SnSi2 (No. 156) by GFN1-xTB (tight binding) → mean atomic volume 25 A^3/atom
SrCr2As2O8 (P1) by PBE+U → largest local magnetic moment (spin contribution) 3.740 μB
Pb2TiZrO6 (Pmm2) by SevenNet-0 (machine-learned potential) → mean atomic volume 14 A^3/atom
wurtzite GaN, +2.4% equibiaxial strain in (0001) by GFN1-xTB (tight binding) → lowest zone-centre optic mode frequency (negative when imaginary) 95.47 1/cm
ordered WS0.25Se1.75 (No. 156) by HSE06@PBE → computed Eg (direct) 1.596 eV
HfZrSn2Te8, sheet, +0.75% biaxial strain in its plane by r2SCAN → D(E) averaged from about 0.2 eV below to about 0.2 eV above EF 0.240 states/eV per atom, total energy per atom referenced to zero strain 0.829 meV per atom, mean in-plane 2D stress (positive = tensile) 0.430 N/m
TaCrCN (No. 25) by PBE → ΔEf -0.4 eV atom⁻¹
CrAlO2Cl2 (No. 25) by rev-vdW-DF2 → magnetic moment 0.5 Bohr magnetons per atom